Computed values

With PBEsol (partly with r2SCAN force constants) + T-matrix and Boltzmann transport, we obtain for Fe in an interstitial position (Fe_i) in indium nitride InN (q = +2, S = 4/2, without phonon–carrier scattering, orientational average) (remark: the same calculation in r2SCAN missed its lab check on dopants that give free carriers; the defect's scattering is probably a little low; leaves out scattering by the defect's spin or reorientation; the host's gap nearly or wholly closes in this functional) a phonon thermal conductivity at 300 K and a defect density of 1 × 10¹⁷ cm⁻³ of 112 W/(m K), a k_L (300 K, defect conc. 1e18 cm⁻³) of 109 W/(m K), a phonon thermal conductivity at 300 K and a defect density of 1 × 10¹⁹ cm⁻³ of 91.7 W/(m K), a lattice contribution to the thermal conductivity at 300 K with 1 × 10²⁰ defects per cm³ of 50.9 W/(m K) and a phonon thermal conductivity at 300 K and a defect density of 1 × 10²¹ cm⁻³ of 20.7 W/(m K).
With PBEsol (partly with r2SCAN force constants) + T-matrix and Boltzmann transport, we obtain for a substitutional Cl impurity at the N site (ClN) in BN in F-43m (uncharged) (remark: the same calculation in r2SCAN missed its lab check; from a small supercell, whose images affect the defect strongly) a phonon thermal conductivity at 300 K and a defect density of 1 × 10¹⁷ cm⁻³ of 866 W/(m K), a k_L (300 K, defect conc. 1e18 cm⁻³) of 840 W/(m K), a phonon thermal conductivity at 300 K and a defect density of 1 × 10¹⁹ cm⁻³ of 684 W/(m K), a lattice contribution to the thermal conductivity at 300 K with 1 × 10²⁰ defects per cm³ of 360 W/(m K) and a phonon thermal conductivity at 300 K and a defect density of 1 × 10²¹ cm⁻³ of 145 W/(m K).
With PBEsol (partly with r2SCAN force constants) + T-matrix and Boltzmann transport, we obtain for interstitial Cu in zinc-blende GaSb in F-43m (charge +1, no free-carrier scattering, 1e20 defects/cm³) (remark: the same calculation in r2SCAN missed its lab check on dopants that give free carriers; the defect's scattering is probably a little low; the host's gap nearly or wholly closes in this functional) a lattice thermal conductivity (T = 300 K, boundary mean free path Λ_b = 20 nm) of 3.33 W/(m K), a lattice thermal conductivity (T = 300 K, boundary mean free path Λ_b = 100 nm) of 6.50 W/(m K) and a lattice thermal conductivity (T = 300 K, boundary mean free path Λ_b = 1000 nm) of 12.1 W/(m K).
Calculations on a substitutional Be impurity at the Ga site (BeGa) in monoclinic Ga2O3 (Ga tetrahedral site, q = +1, defect density 1e20 cm⁻³, without phonon–carrier scattering, orientation-averaged) with r2SCAN + T-matrix and Boltzmann transport (remark: this method missed its lab check on dopants that give free carriers; the defect's scattering is probably a little low) yield a phonon thermal conductivity at 300 K with defect-induced force-constant changes but no mass difference of 14.1 W/(m K).
With r2SCAN + T-matrix and Boltzmann transport, we obtain for Au on Al's site in wurtzite AlN in P63mc (neutral, 2 unpaired electrons, 1e20 defects/cm³, averaged over directions) (remark: this method missed its lab check; leaves out scattering by the defect's spin or reorientation; rough, as its electronic state depends on the k-points) a lattice thermal conductivity (T = 300 K, boundary mean free path Λ_b = 20 nm) of 27.5 W/(m K), a lattice thermal conductivity (T = 300 K, boundary mean free path Λ_b = 100 nm) of 53.5 W/(m K) and a lattice thermal conductivity (T = 300 K, boundary mean free path Λ_b = 1000 nm) of 75.0 W/(m K).
Calculations on Mn on Sn's site in rutile SnO2 in P42/mnm (neutral, 3 unpaired electrons, 1e20 defects/cm³, averaged over directions) with PBEsol (partly with r2SCAN force constants) + T-matrix and Boltzmann transport (remark: the same calculation in r2SCAN missed its lab check; leaves out scattering by the defect's spin or reorientation) yield a phonon thermal conductivity at 300 K with the defect's mass mismatch but unchanged force constants of 34.9 W/(m K) and a phonon thermal conductivity at 300 K with defect-induced force-constant changes but no mass difference of 34.9 W/(m K).
With HSE06 (partly with r2SCAN force constants) + T-matrix and Boltzmann transport, we obtain for Gd on In's site in zinc-blende InAs in F-43m (neutral, 1e20 defects/cm³) (remark: the same calculation in r2SCAN missed its lab check) a phonon thermal conductivity at 300 K with the defect's mass mismatch but unchanged force constants of 24.1 W/(m K) and a phonon thermal conductivity at 300 K with defect-induced force-constant changes but no mass difference of 14.4 W/(m K).
With PBEsol (partly with r2SCAN force constants) + T-matrix and Boltzmann transport, we obtain for a substitutional vanadium impurity at the Al site in alpha-Al2O3 in R-3c (neutral defect with 2 unpaired electrons, concentration 1 × 10²⁰ cm⁻³, directionally averaged) (remark: the same calculation in r2SCAN missed its lab check; leaves out scattering by the defect's spin or reorientation; sensitive to a small gap between the defect's levels) a lattice thermal conductivity (T = 300 K, boundary mean free path Λ_b = 20 nm) of 11.7 W/(m K), a lattice thermal conductivity (T = 300 K, boundary mean free path Λ_b = 100 nm) of 19.1 W/(m K) and a lattice thermal conductivity (T = 300 K, boundary mean free path Λ_b = 1000 nm) of 28.0 W/(m K).
With PBEsol (partly with r2SCAN force constants) + T-matrix and Boltzmann transport, we obtain for interstitial C in zinc-blende BP in F-43m (neutral) (remark: the same calculation in r2SCAN missed its lab check; from a small supercell, whose images affect the defect strongly; the force constants are rough) a phonon thermal conductivity at 300 K and a defect density of 1 × 10¹⁷ cm⁻³ of 486 W/(m K), a k_L (300 K, defect conc. 1e18 cm⁻³) of 432 W/(m K), a phonon thermal conductivity at 300 K and a defect density of 1 × 10¹⁹ cm⁻³ of 283 W/(m K) and a lattice contribution to the thermal conductivity at 300 K with 1 × 10²⁰ defects per cm³ of 115 W/(m K).
Calculations on a substitutional Sc impurity at the C site (ScC) in 4H-CSi (4H polytype, Sc on the hexagonal C site and relaxed off it, resembling an interstitial next to a vacancy, q = +3, 2 unpaired electrons, carrier scattering excluded, 1e20 defects/cm³, averaged over directions) with PBEsol (partly with r2SCAN force constants) + T-matrix and Boltzmann transport (remark: the same calculation in r2SCAN missed its lab check on dopants that give free carriers; the defect's scattering is probably a little low; leaves out scattering by the defect's spin or reorientation; from a small supercell, whose images affect the defect strongly) yield a phonon thermal conductivity at 300 K with defect-induced force-constant changes but no mass difference of 140 W/(m K).
With PBEsol (partly with r2SCAN force constants) + T-matrix and Boltzmann transport, we obtain for Na in an interstitial position (Na_i) in indium phosphide InP (1E20 defects/cc, defect charge +1, free-carrier scattering off) (remark: the same calculation in r2SCAN missed its lab check on dopants that give free carriers; the defect's scattering is probably a little low) a lattice thermal conductivity (T = 300 K, boundary mean free path Λ_b = 20 nm) of 3.42 W/(m K), a lattice thermal conductivity (T = 300 K, boundary mean free path Λ_b = 100 nm) of 7.62 W/(m K) and a lattice thermal conductivity (T = 300 K, boundary mean free path Λ_b = 1000 nm) of 16.8 W/(m K).
Calculations on As on O's site in monoclinic HfO2 in P21/c (threefold O site, charge +1, As relaxed off the site, like an interstitial beside a vacancy, no free-carrier scattering, 1e20 defects/cm³, averaged over directions) with HSE06 (partly with r2SCAN force constants) + T-matrix and Boltzmann transport (remark: the same calculation in r2SCAN missed its lab check on dopants that give free carriers; the defect's scattering is probably a little low; the host's anharmonic force constants fit less well than usual) yield a phonon thermal conductivity at 300 K with defect-induced force-constant changes but no mass difference of 9.65 W/(m K).
With HSE06 (partly with r2SCAN force constants) + T-matrix and Boltzmann transport, we obtain for a substitutional Ti impurity at the Ga site (TiGa) in gallium arsenide GaAs (defect charge -1, spin moment 2 μ_B, concentration 1·10²⁰ cm⁻³, neglecting scattering by free electrons and holes) (remark: the same calculation in r2SCAN missed its lab check on dopants that give free carriers; the defect's scattering is probably a little low; leaves out scattering by the defect's spin or reorientation; from a small supercell, whose images affect the defect strongly) a phonon thermal conductivity at 300 K with defect-induced force-constant changes but no mass difference of 30.8 W/(m K).
With r2SCAN + T-matrix and Boltzmann transport, we obtain for W on In's site in ZnInGaO4 in R3m (ordered model, charge +2, 1 unpaired electron, no free-carrier scattering, 1e20 defects/cm³, averaged over directions) (remark: this method missed its lab check on dopants that give free carriers; the defect's scattering is probably a little low; leaves out scattering by the defect's spin or reorientation; the change in the bonds probably reaches beyond the atoms calculated; the real, disordered material conducts heat much less well) a phonon thermal conductivity at 300 K with defect-induced force-constant changes but no mass difference of 18.3 W/(m K).
With HSE06 (partly with r2SCAN force constants) + T-matrix and Boltzmann transport, we obtain for a substitutional Ir impurity at the Si site (IrSi) in beta-N4Si3 (+1 charge state, excluding phonon scattering by free carriers, isotropic average) (remark: the same calculation in r2SCAN missed its lab check on dopants that give free carriers; the defect's scattering is probably a little low; rough, as it's largely extrapolated to long waves; this method makes the pure crystal's conductivity far too high) a phonon thermal conductivity at 300 K and a defect density of 1 × 10²¹ cm⁻³ of 14.8 W/(m K).
With PBEsol (partly with r2SCAN force constants) + T-matrix and Boltzmann transport, we obtain for a substitutional Cr impurity at the Zn site (CrZn) in zinc oxide ZnO (charge state +2, 2 unpaired electrons, free-carrier scattering neglected, defect concentration 1 × 10²⁰ cm⁻³, directionally averaged) (remark: the same calculation in r2SCAN missed its lab check on dopants that give free carriers; the defect's scattering is probably a little low; leaves out scattering by the defect's spin or reorientation) a lattice thermal conductivity (T = 300 K, boundary mean free path Λ_b = 20 nm) of 8.62 W/(m K), a lattice thermal conductivity (T = 300 K, boundary mean free path Λ_b = 100 nm) of 15.9 W/(m K) and a lattice thermal conductivity (T = 300 K, boundary mean free path Λ_b = 1000 nm) of 25.9 W/(m K).
With PBEsol (partly with r2SCAN force constants) + T-matrix and Boltzmann transport, we obtain for a Co substitutional (CoGe) in Ge (1 × 10²⁰ cm⁻³ neutral defects, each with 1 unpaired spin) (remark: the same calculation in r2SCAN missed its lab check; leaves out scattering by the defect's spin or reorientation; from a small supercell, whose images affect the defect strongly; the host's gap nearly or wholly closes in this functional; sensitive to a small gap between the defect's levels) a lattice thermal conductivity (T = 300 K, boundary mean free path Λ_b = 20 nm) of 5.50 W/(m K), a lattice thermal conductivity (T = 300 K, boundary mean free path Λ_b = 100 nm) of 10.0 W/(m K) and a lattice thermal conductivity (T = 300 K, boundary mean free path Λ_b = 1000 nm) of 16.7 W/(m K).
Calculations on Al in an interstitial position (Al_i) in gallium phosphide GaP (defect charge +1, carrier-phonon scattering not included) with HSE06 (partly with r2SCAN force constants) + T-matrix and Boltzmann transport (remark: the same calculation in r2SCAN missed its lab check on dopants that give free carriers; the defect's scattering is probably a little low; may not be converged in the phonon mesh) yield a phonon thermal conductivity at 300 K and a defect density of 1 × 10¹⁷ cm⁻³ of 112 W/(m K), a k_L (300 K, defect conc. 1e18 cm⁻³) of 103 W/(m K), a phonon thermal conductivity at 300 K and a defect density of 1 × 10¹⁹ cm⁻³ of 71.3 W/(m K), a lattice contribution to the thermal conductivity at 300 K with 1 × 10²⁰ defects per cm³ of 35.6 W/(m K) and a phonon thermal conductivity at 300 K and a defect density of 1 × 10²¹ cm⁻³ of 16.6 W/(m K).
With PBEsol (partly with r2SCAN force constants) + T-matrix and Boltzmann transport, we obtain for B on As's site in zinc-blende AlAs in F-43m (neutral, 2 unpaired electrons, 1e20 defects/cm³) (remark: the same calculation in r2SCAN missed its lab check; leaves out scattering by the defect's spin or reorientation; rough, as its electronic state depends on the k-points; sensitive to a small gap between the defect's levels) a phonon thermal conductivity at 300 K with the defect's mass mismatch but unchanged force constants of 46.8 W/(m K) and a phonon thermal conductivity at 300 K with defect-induced force-constant changes but no mass difference of 29.5 W/(m K).
With HSE06 (partly with r2SCAN force constants) + T-matrix and Boltzmann transport, we obtain for Na in an interstitial position (Na_i) in cubic diamond (C) (defect charge -1, carrier-phonon scattering not included) (remark: the same calculation in r2SCAN missed its lab check on dopants that give free carriers; from a small supercell, whose images affect the defect strongly) a phonon thermal conductivity at 300 K and a defect density of 1 × 10¹⁷ cm⁻³ of 2590 W/(m K), a k_L (300 K, defect conc. 1e18 cm⁻³) of 2380 W/(m K), a phonon thermal conductivity at 300 K and a defect density of 1 × 10¹⁹ cm⁻³ of 1500 W/(m K) and a lattice contribution to the thermal conductivity at 300 K with 1 × 10²⁰ defects per cm³ of 581 W/(m K).
Calculations on a substitutional C impurity at the Te site (CTe) in zinc telluride ZnTe (1E20 defects/cc, defect charge -2, free-carrier scattering off) with HSE06 (partly with r2SCAN force constants) + T-matrix and Boltzmann transport (remark: the same calculation in r2SCAN missed its lab check on dopants that give free carriers; the defect's scattering is probably a little low) yield a phonon thermal conductivity at 300 K with defect-induced force-constant changes but no mass difference of 11.9 W/(m K).
Calculations on a substitutional S impurity at the Ge site (SGe) in zinc-blende Ge0.5Si0.5 (ordered cell, neutral defect density 1e20 cm⁻³) with HSE06 (partly with r2SCAN force constants) + T-matrix and Boltzmann transport (remark: the same calculation in r2SCAN missed its lab check; rough, as its electronic state depends on the k-points; the real, disordered material conducts heat much less well; rough, as a distortion around the defect is nearly unstable; the force constants are rough) yield a lattice thermal conductivity (T = 300 K, boundary mean free path Λ_b = 20 nm) of 7.12 W/(m K), a lattice thermal conductivity (T = 300 K, boundary mean free path Λ_b = 100 nm) of 12.1 W/(m K) and a lattice thermal conductivity (T = 300 K, boundary mean free path Λ_b = 1000 nm) of 15.7 W/(m K).
Calculations on C on Be's site in wurtzite BeO in P63mc (charge -2, C relaxed off the site, like an interstitial beside a vacancy, no free-carrier scattering, 1e20 defects/cm³, averaged over directions) with PBEsol (partly with r2SCAN force constants) + T-matrix and Boltzmann transport (remark: the same calculation in r2SCAN missed its lab check on dopants that give free carriers) yield a phonon thermal conductivity at 300 K with the defect's mass mismatch but unchanged force constants of 362 W/(m K).
With PBEsol (partly with r2SCAN force constants) + T-matrix and Boltzmann transport, we obtain for a substitutional W impurity at the Ge site (WGe) in rutile GeO2 in P4_2/mnm (defects of charge +2 at 1×10²⁰ cm⁻³, no scattering by free electrons or holes, mean over crystal directions) (remark: the same calculation in r2SCAN missed its lab check on dopants that give free carriers; the defect's scattering is probably a little low; rough, as a distortion around the defect is nearly unstable) a phonon thermal conductivity at 300 K with defect-induced force-constant changes but no mass difference of 35.9 W/(m K).
With HSE06 (partly with r2SCAN force constants) + T-matrix and Boltzmann transport, we obtain for Ge on Zn's site in zinc-blende ZnSe in F-43m (charge +2, no free-carrier scattering) (remark: the same calculation in r2SCAN missed its lab check on dopants that give free carriers; the defect's scattering is probably a little low; the change in the bonds probably reaches beyond the atoms calculated) a phonon thermal conductivity at 300 K and a defect density of 1 × 10¹⁷ cm⁻³ of 17.5 W/(m K), a k_L (300 K, defect conc. 1e18 cm⁻³) of 17.5 W/(m K), a phonon thermal conductivity at 300 K and a defect density of 1 × 10¹⁹ cm⁻³ of 16.9 W/(m K), a lattice contribution to the thermal conductivity at 300 K with 1 × 10²⁰ defects per cm³ of 13.6 W/(m K) and a phonon thermal conductivity at 300 K and a defect density of 1 × 10²¹ cm⁻³ of 7.57 W/(m K).
With PBEsol (partly with r2SCAN force constants) + T-matrix and Boltzmann transport, we obtain for a substitutional B impurity at the In site (BIn) in bixbyite In2O3 in Ia-3 (In site of C2 symmetry, charge state +3, 1 unpaired electrons, B displaced off the site, carrier scattering excluded, 1×10^20 cm^-3 defects) (remark: the same calculation in r2SCAN missed its lab check on dopants that give free carriers; the defect's scattering is probably a little low; leaves out scattering by the defect's spin or reorientation; rough, as an atom is too loosely held to be harmonic) a lattice thermal conductivity (T = 300 K, boundary mean free path Λ_b = 20 nm) of 2.81 W/(m K), a lattice thermal conductivity (T = 300 K, boundary mean free path Λ_b = 100 nm) of 4.12 W/(m K) and a lattice thermal conductivity (T = 300 K, boundary mean free path Λ_b = 1000 nm) of 6.57 W/(m K).
Calculations on P in an interstitial position (P_i) in cubic AsB in F-43m (defect charge +1, carrier-phonon scattering not included) with PBEsol (partly with r2SCAN force constants) + T-matrix and Boltzmann transport (remark: the same calculation in r2SCAN missed its lab check on dopants that give free carriers; rough, as it's largely extrapolated to long waves; from a small supercell, whose images affect the defect strongly) yield a phonon thermal conductivity at 300 K and a defect density of 1 × 10²¹ cm⁻³ of 17.1 W/(m K).
With PBEsol (partly with r2SCAN force constants) + T-matrix and Boltzmann transport, we obtain for a substitutional Ce impurity at the Ga site (CeGa) in gallium nitride GaN (defects of charge +1 at 1×10²⁰ cm⁻³, no scattering by free electrons or holes, mean over crystal directions) (remark: the same calculation in r2SCAN missed its lab check on dopants that give free carriers; the defect's scattering is probably a little low) a lattice thermal conductivity (T = 300 K, boundary mean free path Λ_b = 20 nm) of 15.8 W/(m K), a lattice thermal conductivity (T = 300 K, boundary mean free path Λ_b = 100 nm) of 33.5 W/(m K) and a lattice thermal conductivity (T = 300 K, boundary mean free path Λ_b = 1000 nm) of 54.4 W/(m K).
With HSE06 (partly with r2SCAN force constants) + T-matrix and Boltzmann transport, we obtain for a W substitutional (WSi) in Si (defect charge -1, spin moment 1 μ_B, phonon-electron scattering not included) (remark: the same calculation in r2SCAN missed its lab check on dopants that give free carriers; leaves out scattering by the defect's spin or reorientation; from a small supercell, whose images affect the defect strongly; the force constants are rough) a phonon thermal conductivity at 300 K and a defect density of 1 × 10¹⁷ cm⁻³ of 172 W/(m K), a k_L (300 K, defect conc. 1e18 cm⁻³) of 161 W/(m K), a phonon thermal conductivity at 300 K and a defect density of 1 × 10¹⁹ cm⁻³ of 122 W/(m K) and a lattice contribution to the thermal conductivity at 300 K with 1 × 10²⁰ defects per cm³ of 56.9 W/(m K).